Calculated properties

Compound; Symmetry; System; Method; Polarization extinction ratio (PER) of the wire grid at 365 nm [dB]; Transmittance of the wire-grid polariser at a wavelength of 365 nm [%]
ReNiB; #62; -; Meep, on r2SCAN; 29.1; 65
HfZrRuPtSnTe; #25; -; Meep, on r2SCAN with the gap of HSE06; 53.0; 58
Sc₃Pt₂AuSiSb₂; #44; -; Meep, on r2SCAN with the gap of HSE06; 39.5; 63
Ta₂CoNi₄; #12; gap: HSE06, wavelength: 365, period: 100, width: 30, height: 150; Meep, on r2SCAN; 41.9; 64
2H-MoTe2; P63/mmc; -; Meep, on r2SCAN with the gap of HSE06; 37.2; 62
PdSi₃P₄; #121; -; Meep, on r2SCAN with the gap of HSE06; 52.5; 59
Ni₅Pd₃O₁₂; #146; -; Meep, on r2SCAN+U with the gap of HSE06; 28.5; 64
MnRhO₄; #14; -; Meep, on r2SCAN+U; 20.0; 69
MgV₂Co₃Sb₃; #44; -; Meep, on r2SCAN with the gap of HSE06; 44.5; 62
Ba₃Ti₃O₈; #2; -; Meep, on r2SCAN+U with the gap of HSE06; 1.2; 92
Tc₃O₈; #123; -; Meep, on r2SCAN; 18.7; 67
Ca₃LaGe₄; #44; -; Meep, on r2SCAN; 33.8; 65